Calculated properties

Q: What does r²SCAN+rVV10 give for CoRhTe4 in No. 10?
A: The Im ε_inter at ħω = 0.5 eV is 34, the Im ε_inter at ħω = 0.75 eV is 26, the Im ε_inter at ħω = 1 eV is 26, the Im ε_inter at ħω = 1.25 eV is 21, the Im ε_inter at ħω = 1.5 eV is 18 and the Im ε_inter at ħω = 2 eV is 20.

Task: estimate the r²SCAN+rVV10 result for Cs3DyEr2Te6 in C2/m.
Answer: Er–Te nearest-neighbor distance 3.07 angstrom, Dy–Te nearest-neighbor distance 3.09 angstrom and Cs–Te nearest-neighbor distance 3.76 angstrom